First-principles data

We ran DFT-r2SCAN on sillenite Bi<sub>12</sub>TiO<sub>20</sub> and found that its formation energy is -1.5 eV per atom.

We ran DFT-r2SCAN on KCdSb<sub>3</sub>O<sub>6</sub> in R3 and found that its magnetic moment is 0.0 μB per atom.

When Li<sub>3</sub>Ge in R-3m is calculated with DFT-r2SCAN, the share of sunlight that a flat surface absorbs is 50 %, the plasmonic quality −ε1/ε2 at 633 nm is 0.00, the reflectance at 633 nm is 27 %, the transmittance of daylight through a film 10 nm thick is 47 %, the contrast of the reflectance between polarisations at 633 nm is 36 points and the ratio of the second-greatest to the greatest of the three principal plasma energies is 0.78.

When sodium orthoniobate in C2/m is calculated with r2SCAN+rVV10, the theoretical least direct gap is 4.61 eV.

When sulfur trioxide in P2<sub>1</sub>/c is calculated with r2SCAN+D4, the lowest optical vibration is 48 cm⁻¹, the highest vibration at Γ, with the longitudinal shift is 1535 cm⁻¹, the total width of the hyperbolic ranges is 480 cm⁻¹ and the lowest polar vibration is 323 cm⁻¹.

We ran DFT-r2SCAN on Pd3Sb in Fm-3m and found that its formation energy is -0.4 eV per atom.

We ran r2SCAN+rVV10 on Rb<sub>2</sub>SiP<sub>2</sub> in Ibam and found that its static dielectric constant is 8.

When tin tetrachloride in P-43m is calculated with r2SCAN+rVV10, the magnetic moment is 0.0 μB per atom.